First-principles data

CBr₂OS in P2₁/c
functional: rVV10
computed band-gap energy: 2.20 eV

Ta₅Cd₂C₃ in R3̄m
functional: PET-OMAD-S (machine-learned potential)
softest optical mode frequency at q = 0 (negative if unstable): 36.38 cm⁻¹

EuAgTeF in P4/nmm
functional: HSE
computed band-gap energy: 1.92 eV

Sc₂Si₄O₁₁ in P1̄, under uniaxial strain of +0.8% in the [100] direction
functional: GW (G₀W₀@HSE06)
computed band-gap energy: 7.72 eV

β-tridymite silicon dioxide in P6₃/mmc
functional: r²SCAN
electron effective mass m*: 0.60 m₀
measured: SiO2 (amorphous): electron mass = 0.5 m_e (film, tunnelling effective mass, thermally grown thin oxide, Fowler-Nordheim tunnelling)

Hg₃S₂Se in P6₃mc, (0001) biaxial strain, ε = +3%
functional: MS0
E_strain: 13.25 meV per atom
mean biaxial stress (tension positive): 2.640 GPa

Sr₂Mg₂ZnAu₃Ga₄ in Cm
functional: r²SCAN
unit-cell edge length a: 16.79 Å
cell length b: 4.434 Å
lattice parameter c: 7.691 Å
volumetric mass density: 7.560 g/cm^3
mean distance to the closest neighbouring atom: 2.751 Å
lattice angle β of the conventional cell: 117.3 deg

SrCaY4O8 in Amm2, -2.4% biaxial strain in the (001) plane
functional: r²SCAN
E_strain: 13.78 meV per atom
mean biaxial stress (tension positive): -6.263 GPa

Co₃Pd₂Fe₃ in P3m1
functional: MACE-MPA-0 (machine-learned potential)
heat of formation: 0.08 eV atom⁻¹

K₂CdSnBr₆ in R3
functional: PET-OMAD-S (machine-learned potential)
heat of formation: -1.29 eV atom⁻¹

C₁₇H₁₅NS₄ in P1
functional: rVV10
remark: doubtful: the cell isn't fully relaxed
volume per atom: 11.1 Å3/atom

Cs3RhH6 in Fm-3m
functional: HSE
computed minimum vertical band gap: 4.304 eV

Sc₂O in P3̄m1
functional: SevenNet-l3i5 (machine-learned potential)
modulus of rigidity (Hill average): 64.28 GPa
Hill-averaged Young's modulus: 160.2 GPa
elastic constant C11: 206.5 GPa
elastic constant C12: 76.47 GPa
elastic constant C13: 48.38 GPa
elastic constant C33: 191.1 GPa

CaPt₆B₂ in P6/mmm
functional: PBEsol+SOC
heat of formation: -0.51 eV atom⁻¹

PtAgRu₆ in P2/m
functional: PBEsol+DMFT
largest paramagnetic-state d-shell local moment at long times: 0.149 μB
maximum equal-time d-shell moment: 1.599 μB
quasiparticle mass enhancement: 1.196

Na₂ZnSnSe₄ in I4̄2m, I4̄2m ordered phase, 33% dissimilar pairs
functional: r²SCAN
heat of formation: -0.82 eV atom⁻¹